DFT results

crystal & symmetry & case & functional & remark & result \\
\hline
La2Y2Sb3Bi & I4/mmm & - & HSE06 & - & theoretical VBM–CBM gap 0.00 eV \\
PtCrMo$_{2}$N & P4/mmm, tetragonal & neutral Pt vacancy (V$_\text{Pt}$), simulation box of 30 atoms & r²SCAN+rVV10 & doubtful & DOS within ~0.4 eV of E$_{F}$ 0.633 states/eV per atom; spin polarisation in the vicinity of the Fermi level -2.94 %; total magnetization of the cell 9.505 μ_B; largest local spin magnetic moment μ$_{spin}$ 2.404 μ_B \\
TiCoNi2Al4 & P4/mmm & neutral Co-on-Al antisite, 32-atom cell & r²SCAN+rVV10 & - & DOS within ~0.4 eV of E$_{F}$ 0.558 states/eV per atom \\
(110)-oriented BiGaPt$_{2}$Hf$_{2}$ surface & I$\bar{4}$2d, tetragonal & film thickness 4.5 Å & MS1 & doubtful: it includes the strain energy of another functional's geometry & surface formation energy 1.60 J/m2 \\
(100)-oriented LiCl$_{2}$ surface & P$\bar{1}$, triclinic & film thickness 17.5 Å & PBEsol & - & average distance from each atom to its closest neighbor 2.255 Å; slab thickness between the outermost nuclei 15.45 Å; shortest nearest-neighbor distance 2.053 Å \\
(001)-oriented monoclinic germanium(IV) oxide surface & P2$_{1}$/c, monoclinic & film thickness 7.0 Å & MS-B86bl & - & E$_{vac}$ − E$_{CBM}$ 4.96 eV \\
MgCaN$_{12}$ & F222, orthorhombic & - & PET-OMAD-S (machine-learned potential) & - & atomic volume 11.9 Å³ per atom \\
Mo$_{4}$Ta$_{3}$ & R$\bar{3}$m, rhombohedral & - & PET-OMat-S (machine-learned potential) & - & VRH shear modulus G 85.41 GPa; Hill Young's modulus E$_{H}$ 227.9 GPa; single-crystal elastic constant C11 338.4 GPa; single-crystal elastic constant C12 172.6 GPa; single-crystal elastic constant C13 180.2 GPa; single-crystal elastic constant C33 319.6 GPa \\
(001)-oriented Ga$_{2}$Zn$_{3}$Ag$_{2}$ surface & C2/m, monoclinic & film thickness 19.6 Å & r²SCAN & - & E$_{vac}$ − E$_{F}$ 4.46 eV \\
HgCd$_{4}$Te$_{2}$Se$_{3}$ & Cm, monoclinic & - & r²SCAN & - & theoretical VBM–CBM gap 0.16 eV \\
CoPt2 & I4/mmm & (110) surface, 7.6 Å film & HSE03 & doubtful: it includes the strain energy of another functional's geometry & surface formation energy 1.99 J/m2 \\
KBiSTe & R3m & (11-20) surface, 4.3 Å film & r²SCAN & - & ionization potential 4.65 eV \\
chalcopyrite cadmium silicon diarsenide & I$\bar{4}$2d, tetragonal & Pd-on-Si substitution (Pd$_\text{Si}$), 1/8 substitution & PBEsol & - & substitution energy 1.35 eV \\
AgYCa$_{2}$Se$_{4}$ & P2/m, monoclinic & P-on-Se substitution (P$_\text{Se}$) (next to 2 Ag, 3 Ca and 1 Y), 1/16 substitution & r²SCAN+rVV10 & - & total magnetization of the cell 1 μ_B; largest local spin magnetic moment μ$_{spin}$ 0.264 μ_B \\
SnZnGe$_{2}$O$_{7}$ & C2, monoclinic & Al-on-Sn substitution (Al$_\text{Sn}$), 1/4 substitution & r²SCAN+D3(BJ)-ATM & - & total magnetization of the cell 1 μ_B; largest local spin magnetic moment μ$_{spin}$ 0.118 μ_B \\
Zr$_{2}$MgN & R3m, rhombohedral & neutral Mg vacancy (V$_\text{Mg}$), simulation box of 28 atoms & r²SCAN & - & average outward displacement of the defect's nearest neighbors 0.011 Å; largest displacement of a host atom 0.076 Å \\
SnPd$_{4}$Ca$_{2}$Ge$_{3}$ & C222, orthorhombic & Ga-on-Ge substitution (Ga$_\text{Ge}$) (4-fold site), 1/9 substitution & PBEsol & - & DOS within ~0.4 eV of E$_{F}$ 0.466 states/eV per atom \\
Co$_{3}$Rh$_{3}$MoTa & P$\bar{6}$m2, hexagonal & neutral Mo antisite on the Co site (Mo$_\text{Co}$), relative to the pure elements, supercell of 24 atoms & AM05 & doubtful: it includes the strain energy of another functional's geometry & formation energy E$_{f}$ 0.48 eV \\
TaBa$_{3}$NaO$_{6}$ & R$\bar{3}$c, rhombohedral & - & r²SCAN-L & - & theoretical maximum bandgap in the neighbourhood of the Fermi energy 3.574 eV; theoretical highest occupied to lowest unoccupied eigenvalue gap 3.574 eV \\
germanium disulphide & I$\bar{4}$2d, tetragonal & Si-on-Ge substitution (Si$_\text{Ge}$), 1/16 substitution & PBEsol & - & substitution energy -1.00 eV \\
silver(I) tricyanomethanide & Ima2, orthorhombic & Pb-on-Ag substitution (Pb$_\text{Ag}$), 1/4 substitution & LC-ωPBE & doubtful & theoretical maximum bandgap in the neighbourhood of the Fermi energy 6.056 eV \\
YCa$_{2}$SrSe$_{4}$ & P2/m, monoclinic & neutral Y vacancy (V$_\text{Y}$), relative to the pure elements, supercell of 32 atoms & PET-OMat-S (machine-learned potential) & - & formation energy E$_{f}$ 0.91 eV \\
MoZr$_{5}$ & P4/mmm, tetragonal & Ta-on-Zr substitution (Ta$_\text{Zr}$) (next to 4 Mo and 9 Zr), 1/20 substitution & PBEsol & - & DOS within ~0.4 eV of E$_{F}$ 1.429 states/eV per atom \\
titanium trialuminide & I4/mmm, tetragonal & - & r²SCAN+rVV10 & - & DOS within ~0.4 eV of E$_{F}$ 0.355 states/eV per atom \\